LuMgRhPt (space group F4̄3m) by PBEsol => net magnetic moment 0.0 μB/atom
CaMg₂As₂ (space group P3̄m1) by r2SCAN+rVV10 => net magnetic moment 0.0 μB/atom
Li₄Ba₃Sb₄ (space group Immm) by r2SCAN+rVV10 => net magnetic moment 0.0 μB/atom
Pb₃Se₂Br₂ (space group R3̄m) by HSE06+D3 => net magnetic moment 0.0 μB/atom
Ti₆AlC₂H (space group R3m) by r²SCAN => net magnetic moment 0.0 μB/atom
K2AuBi (space group Cmcm) by r2SCAN+rVV10 => net magnetic moment 0.0 μB/atom
Mg₃NiPt₂Sn₃ (space group P6̄2m) by r²SCAN => net magnetic moment 0.0 μB/atom
LaCoSn2 (space group Cmcm) by PBEsol => net magnetic moment 0.0 μB/atom
YSc₂S₃ (space group P6₃/mmc) by r²SCAN => net magnetic moment 0.0 μB/atom
Sb₃O₃(BO₃) (space group R3) by r2SCAN+rVV10 => net magnetic moment 0.0 μB/atom
LaCu₂Sn₂ (space group P4/nmm) by r²SCAN => net magnetic moment 0.0 μB/atom
In₂GaAlSe₆ (space group Pm) by r2SCAN+rVV10 => net magnetic moment 0.0 μB/atom
NaZnF₃ (space group R3c) by r²SCAN => net magnetic moment 0.0 μB/atom
BiTe2O5F (space group P21) by r2SCAN+D4 => net magnetic moment 0.0 μB/atom
TiO(C₄O₄) (space group P4) by r2SCAN+rVV10 => net magnetic moment 0.0 μB/atom
Hf₃TcCl₂ (space group P4mm) by rev-vdW-DF2 => net magnetic moment 0.0 μB/atom
Cu₃TeI (space group P2₁) by r2SCAN+rVV10 => net magnetic moment 0.0 μB/atom
AgMnBr3 (space group R-3) by r2SCAN+U+rVV10 => net magnetic moment 0.0 μB/atom
SrCaHg₂ (space group Fm3̄m) by r²SCAN => net magnetic moment 0.0 μB/atom
Si₂S₃ (space group P3̄1m) by r²SCAN => net magnetic moment 0.0 μB/atom
WC-type ZrTe by r²SCAN => net magnetic moment 0.0 μB/atom
LuCu₂Ge₂ (space group I4/mmm) by r²SCAN => net magnetic moment 0.0 μB/atom
LiCaSiPN4 (space group I-4) by r2SCAN+rVV10 => net magnetic moment 0.0 μB/atom
Y2PdTe2 (space group P-3m1) by r2SCAN+rVV10 => net magnetic moment 0.0 μB/atom